Calculated properties

Crystal  Space group  Theory  Remark  Effective mass of electrons [m₀]
In2Al3P3S3  Pmm2  r2SCAN  doubtful  0.35